DFT results

DFT (LDA) run on rutile-based superlattice of TiO₂ and GeO₂ layered parallel to the (110) plane, 2 and 2 cation planes in turn, stress-free, space group Pmma, the ideal rutile cell's axes a ≤ b, single domain at 0 K and fixed strain (remark: the same calculation in r2SCAN+rVV10 missed its lab check; the soft mode is very sensitive to the pseudopotentials; undoped rutile TiO2 comes out much too soft) finished: lowest principal static permittivity = 26.5, middle principal static permittivity = 46.4, highest principal static permittivity = 137
scalar-relativistic r2SCAN run on Mo + Te system (two neutral atoms in free space), lowest electronic state found, spin-unrestricted finished: expectation value of S² (0.8 Å apart) = 0.00, expectation value of S² (0.9 Å apart) = 0.00, expectation value of S² (1 Å apart) = 2.01, expectation value of S² (1.1 Å apart) = 2.01, expectation value of S² (1.2 Å apart) = 0.00, expectation value of S² (1.3 Å apart) = 0.00
ωB97X-D3(BJ) run on gaseous PtBr(CO)2⁺, singlet, cation of: bromodicarbonylplatinum finished: Pt-Br distance = 2.314 Å, shortest Pt-C distance (center to ligand) = 1.848 Å, longest Pt-C distance (center to ligand) = 1.978 Å, smallest Br-Pt-C angle = 96 degrees, largest Br-Pt-C angle = 171 degrees, C-Pt-C angle = 94 degrees
HSE06 on r2SCAN geometries run on InGaZnO₄ in a low-density amorphous state at 4.75 g/cm³, In atom (bonded to 6 O at 2.09 to 2.41 Å), defect-free, quenched sample 6 (remark: such values missed their lab check, which had only other elements; a learned potential made the glass) finished: quadrupole coupling C_Q of ¹¹⁵In = 254 MHz
DFT-PBEsol run on P21/c ZrO₂ with 3.12% of the cations replaced by Lu and 3.12% by Ta, stress-free, one quasi-random Zr30LuTaO64 cell (remark: not checked against measurements) finished: mean optical permittivity = 5.31
r2SCAN+rVV10 with spin–orbit coupling run on freestanding single layer of puckered SnSe missing two neighboring selenium atoms from one plane (remark: one charge is never the lowest in HSE06 (negative U); such values missed their lab check) finished: transition level above valence band (0/-1) = 0.98 eV, transition level below conduction band (0/-1) = 0.32 eV, transition level relative to the vacuum level (0/-1) = -3.66 eV
optB88-vdW//rev-vdW-DF2 run on reaction Mo((CH3)3CN)2Cl2* + AlH2* → Mo((CH3)3CN)2Cl* + AlH2Cl* on Mo(110) (remark: this method puts whole depositions too far uphill) finished: reaction energy (each species adsorbed separately) = 0.10 eV
DFT (r2SCAN) run on CuAu-ordered GaAlAs2 [P-4m2], Bi on Ga's site, an ordered alloy finished: Bader charge of the Bi atom (defect charge +2) = 0.62 e, Bader charge of the Bi atom (defect charge +1) = 0.66 e, Bader charge of the Bi atom (defect charge 0) = 0.71 e
hybrid DFT (HSE06) run on Al on Mo's site in a stack of amorphous Al2O3 between Mo(110) electrodes, in the electrode's outer plane at interface 1, at a site bonded to 3 Al + 10 Mo, 8.9×10¹³ per cm² (remark: one site in one model; a hybrid's energy for a metal is a doubtful reference; not checked against measurements) finished: formation energy at the electrode's Fermi level (against fcc Al and bcc Mo) = -0.69 eV
DFT (r2SCAN) run on a-In–Ga–Zn–O with cation ratio In:Ga:Zn = 2:1:1, O atom (bonded to 2 In and 1 Zn; 3.90 Å from the defect) at an O vacancy (charge 0; the missing O was bonded to 2 In, 1 Ga and 1 Zn; nearest metals Ga at 1.7 Å, In at 2.0 Å, In at 2.2 Å, Zn at 2.2 Å and Zn at 3.1 Å) (remark: such values missed their lab check; a learned potential made the glass; it may ionize in a larger cell) finished: quadrupole coupling C_Q of ¹⁷O = 5.38 MHz, field-gradient asymmetry η = 0.65
hybrid DFT (HSE06) run on β-Si₃N₄, Ta_Si, charge 0, spin 1/2, about Cs symmetry, nucleus: Si with 4 N at 1.69 to 1.74 Å, 3.04 Å from the atom with the most spin, mean of 2 alike (remark: the isotropic part lacks core polarization) finished: principal ²⁹Si hyperfine value (smallest in size) = -43.2 MHz, principal ²⁹Si hyperfine value (middle in size) = -43.5 MHz, principal ²⁹Si hyperfine value (largest in size) = -51.7 MHz
optB86b-vdW run on bilayer of H-WSTe (S-W-Te from the bottom) on WSe2 sliding from AbA BcB to AbA CaC stacking, sites lettered from the bottom, anions in capitals, strained to a common lattice (remark: not checked against measurements; sensitive to the choice of valence shells) finished: interlayer binding energy (in AbA BcB stacking) = 25.46 meV/Å², sliding barrier (out of AbA BcB stacking) = 21.03 meV per unit cell, sliding barrier per area (out of AbA BcB stacking) = 2.204 meV/Å², sliding barrier (out of AbA CaC stacking) = 13.32 meV per unit cell, peak interlayer shear stress (out of AbA BcB stacking) = 554 MPa
HSE06-D3(BJ)//r2SCAN+rVV10 run on methylated amorphous SiO2 (a model of SiOCH), with 2.8 Si-CH3 and 1.4 OH per nm², reaction O-H* + hexyne → O-(hexyne·H)* (hexyne = 3-hexyne), 1.45 nm² cell (remark: r2SCAN+rVV10 missed its lab check on barriers; one patch of a glass that a learned potential made; the slab may have a lower form) finished: activation barrier (from the adsorbed state) = 2.17 eV, transition-state energy (relative to the separated reactants) = 1.32 eV
r2SCAN on r2SCAN+rVV10 geometries run on W in place of Hf at the 180° domain wall on (010) in polar orthorhombic (Pca21) Hf0.5Zr0.5O2, with the tetragonal pattern kept and the polar layers in register, cations ordered in planes that alternate along c, charge +2, defect at (0, 0, 0) of the non-polar parent's cell, one defect per 53 Å² of wall, wall moving with oxygen staying in its cation tetrahedron (remark: not checked against measurements; the wall slides freely from some places; uncorrected for its images' field, which can attract the wall) finished: barrier for the wall to step through the defect (easier direction) = 0.303 eV, barrier for the wall to step through the defect (harder direction) = 0.636 eV, highest overall climb for the wall to pass the defect (easier direction) = 0.799 eV, highest overall climb for the wall to pass the defect (harder direction) = 0.799 eV
LAK with a full core hole on r2SCAN geometries run on a-In–Ga–Zn–O with cation ratio In:Ga:Zn = 1:1:4, O atom (neighbours Zn at 1.87 Å (which has 4 O), Zn at 1.94 Å (5 O), Zn at 2.03 Å (6 O), Ga at 2.04 Å (5 O)), defect-free, quenched sample 3, 1 eV broadening, energy scale calibrated to ZnO's measured peak (remark: such values missed their lab check; a learned potential made the glass) finished: onset of the O K-edge absorption (where the cross-section reaches 0.25 Mb) = 532.14 eV, centroid of the O K-edge absorption (over 528 to 548 eV) = 538.84 eV, peak energy of the O K-edge absorption (1st of 4 peaks) = 534.7 eV, peak energy of the O K-edge absorption (2nd of 4 peaks) = 537.2 eV, peak energy of the O K-edge absorption (3rd of 4 peaks) = 540.8 eV, peak energy of the O K-edge absorption (4th of 4 peaks) = 543.7 eV
LAK on r2SCAN geometries run on a-In–Ga–Zn–O with cation ratio In:Ga:Zn = 3:1:2, O atom (bonded to 3 In; 3.12 Å from the defect) at an O vacancy holding one H (charge +1; as H on metal; the missing O was bonded to 3 In and 1 Zn; nearest metals Zn at 2.0 Å, In at 2.2 Å, In at 2.5 Å, In at 2.5 Å and In at 3.6 Å) (remark: such values missed their lab check; a learned potential made the glass) finished: quadrupole coupling C_Q of ¹⁷O = 5.03 MHz
B2GP-PLYP-D3(BJ)//ωB97X-D3(BJ) run on gas-phase ion-pair dissociation e⁻ + BCl₂Br → BClBr⁺ + Cl⁻ + e⁻ (remark: not checked against measurements) finished: thermochemical threshold energy at 0 K = 8.65 eV
r2SCAN+rVV10//rev-vdW-DF2 run on reaction W(Cp)* + O* → W* + cyclo[CH(O)CHCHCHCH]* on W(110) (remark: the same calculation in rev-vdW-DF2 missed its lab check; the saddle is only one stage's, and another may be higher; the barrier may be too low, as DFT didn't follow the whole path; DFT didn't follow the whole path) finished: activation barrier from the separately adsorbed reactants = 2.42 eV
optB88-vdW//rev-vdW-DF2 run on SiFI adsorbed on Si-terminated IrSi(011) (axes b < a < c) (remark: the same calculation in rev-vdW-DF2 missed its lab check) finished: formation energy (against HF(g), SiH4(g), HI(g) and H2(g)) = -3.69 eV
r2SCAN on r2SCAN+rVV10 geometries run on free-standing (110) slab of tetragonal (P42/nmc) Hf₀.₅Zr₀.₅O₂ with 8 cation layers, indexed on a 3.6 × 3.6 × 5.2 Å cell, Hf and Zr in alternate planes, bare (remark: not checked against measurements; it may have no barrier to the lower form; only metastable) finished: surface energy (mean of both faces) = 1.8 J/m2, energy relative to the bulk monoclinic (P21/c) phase = 474.8 meV per cation, magnitude of the difference between its faces' vacuum levels = 0.01 eV
RPBE//rev-vdW-DF2 run on reaction Si3H8* → SiH3SiH2* + SiH3* on Si-terminated C54-TiSi2(111) precovered with 8.8 Si per nm², 1.36 nm² cell (remark: not checked against measurements) finished: reaction energy (each species adsorbed separately) = -0.87 eV
DFT (r2SCAN) run on stack of monoclinic HfO2(001) between Ti3AlC(001) electrodes, interface 2 (remark: one small model of the interface) finished: areal density of Al-Hf bonds from electrode to oxide = 2.3 per nm², mean length of Al-Hf bonds from electrode to oxide = 3.01 Å, areal density of Al-O bonds from electrode to oxide = 3.0 per nm², mean length of Al-O bonds from electrode to oxide = 1.90 Å, areal density of Ti-Hf bonds from electrode to oxide = 0.8 per nm², mean length of Ti-Hf bonds from electrode to oxide = 3.27 Å
DFT (r2SCAN) run on LiNbO₃ [R3c], LiNbO3-type structure, in compression along [0001], other stresses relaxed (remark: past the first instability in r2SCAN) finished: distance between the Nb-O neighbours that the load stretches most (at 27% compressive strain) = 2.124 Å, distance between the Nb-O neighbours that the load stretches most (at 28% compressive strain) = 2.141 Å, distance between the Nb-O neighbours that the load stretches most (at 28.5% compressive strain) = 2.154 Å, distance between the Nb-O neighbours that the load stretches most (at 29% compressive strain) = 2.165 Å, distance between the Nb-O neighbours that the load stretches most (at 29.5% compressive strain) = 2.180 Å, distance between the Nb-O neighbours that the load stretches most (at 30% compressive strain) = 2.192 Å
DFT-PBEsol run on otherwise H-covered Ge(110), band of the Ge-H stretch of GeH bonded to three Ge (2 modes per cell) at the reacting site after the step SiH3CH3(g) → SiH2CH3* + H* (at two bonded surface atoms (bare Ge and bare Ge)), 1.4 nm² cell (remark: the product may have lower forms) finished: harmonic wavenumber (intensity-weighted mean) = 1975 cm-1
transition-state theory on ωB97M-V//r2SCAN+rVV10 with a CCSD(T) cluster correction run on H-passivated 4H-SiC(000-1), reaction SiH2(g) + H* → SiH3* (insertion in a surface bond) at a surface C atom, 0.98 nm² cell (remark: not checked against measurements; a structure isn't fully relaxed) finished: log10 of the rate of crossing the barrier in s⁻¹ (from the gas at 1 Torr, per free site, 1100 °C) = 1.7, log10 of the rate of crossing the barrier in s⁻¹ (from the gas at 1 Torr, per free site, 1350 °C) = 2.0, log10 of the rate of crossing the barrier in s⁻¹ (from the gas at 1 Torr, per free site, 1600 °C) = 2.2
r2SCAN+rVV10 run on bare NiAl(110), C atom (bonded to O and Ni, and to Ni of the surface; one of 2 alike) of intact adsorbed Ni(CO)4, coverage 1.08 per nm² (remark: partly dissociated, with a bond stretched by over 18%; at best metastable, as a reacted form is lower) finished: bond length C-O = 1.16 Å, bond length C-Ni = 2.14 Å, bond length C-Ni (to the surface) = 1.78 Å, height above the adsorbate-free surface's top heavy atom = 1.8 Å
hybrid DFT (HSE06) run on V_GaH_2 near the interface of amorphous HfO₂ on amorphous InGa₃Zn₂O₈, 3.0 Å into the amorphous InGa3Zn2O8 from interface 1 (remark: one site in one model; the defect moves or rebonds away from this site; includes a wider rearrangement of the stack; the passivant doesn't stay bonded at the defect; an unsure charge correction; not checked against measurements) finished: binding energy (positive if bound) relative to 2 free H atoms (charge +2 before and after) = 9.72 eV, binding energy (positive if bound) relative to 2 free H atoms (charge +1 before and after) = 8.73 eV, binding energy (positive if bound) relative to 2 free H atoms (Fermi level at the VBM of amorphous InGa3Zn2O8) = 9.71 eV
transition-state theory on rev-vdW-DF2//r2SCAN+rVV10 run on clean TiN(100) surface, reaction [C2F3O2]* + MoCl5 → Cl* + [C2F3O2]MoCl4* at a full inhibitor layer of CF3COOH (bound by CF3COOH → C2O2F3* + ½ H2; 5.6 per nm²), 1.78 nm² cell, gas at 10 Pa (remark: not checked against measurements; from a constrained structure, not a true saddle; with estimated vibrations) finished: log10 of the rate constant of the reaction from the adsorbed state in s⁻¹ (400 °C) = -21.6
DFT (LDA) run on La-doped monoclinic ZrO₂ (P21/c) with La on 6.25% of cation sites and charge-compensating vacancies on 1.56% of O sites, clamped to the polar phase's (111) plane at +3% biaxial strain, in its own lowest orientation, one quasi-random Zr30La2O63 cell (remark: not checked against measurements) finished: mean static permittivity (at fixed strain) = 21.7, static permittivity normal to the film (at fixed strain, with its long axis at about 55° to the film's normal, its twofold axis at about 55° to the film's normal and the normal within its obtuse angle) = 21.5, mean optical permittivity = 5.40, lowest principal static permittivity (at fixed strain) = 18.3, middle principal static permittivity (at fixed strain) = 22.3, highest principal static permittivity (at fixed strain) = 24.4
HSE06 on r2SCAN geometries run on amorphous GaZnO_x (Ga/Zn = 1/2), Zn atom (bonded to 4 O; 3.37 Å from the defect) at interstitial H (charge +1; as a hydroxyl; nearest metals Zn at 2.5 Å, Zn at 2.5 Å, Zn at 2.5 Å, Zn at 2.9 Å and Ga at 2.9 Å) (remark: such values missed their lab check; a learned potential made the glass) finished: quadrupole coupling C_Q of ⁶⁷Zn = -12.7 MHz
HSE06 ΔSCF on r2SCAN geometries run on amorphous Ga-Zn oxide (Ga:Zn = 5:1), Ga atom (with a share of the trapped electrons; neighbours O at 1.90, 1.92 and 1.93 Å; nearest metal Ga at 2.45 Å; 1.87 Å from the defect) at an O vacancy (charge 0; the missing O was bonded to 3 Ga; nearest metals Ga at 1.5 Å, Ga at 1.9 Å, Ga at 2.5 Å, Ga at 3.1 Å and Ga at 3.5 Å) (remark: not checked against measurements; a learned potential made the glass) finished: core-level Ga 2p binding-energy shift (relative to its element's mean in the defect-free film) = -0.59 eV
r2SCAN ΔSCF on r2SCAN+rVV10 geometries run on Ru(0001)-(2×2) with 0.25 ML of O in hcp sites, C atom (in C9H15Pt; bonded to 2 H and C, and to 2 Ru of the surface) of the adsorbed product of the step Pt(MeCp)Me3 → C9H15Pt* + H* (Pt(MeCp)Me3 dissociates at a C-H bond of the ring's methyl), coverage 0.99 per nm² (remark: its lab check passed, but had no case like this; the product may have lower forms) finished: core-level C 1s binding energy (from the Fermi level, calibrated to one measured line) = 283.92 eV